At the DFT-r2SCAN level, orthorhombic Si₂GeO₆ [Ima2] (remark: doubtful: the cell and its end members may not have kept one structure) shows an excess enthalpy over a mechanical mixture of Ibam SiO₂ and Ibam GeO₂ of 2.933 meV per atom.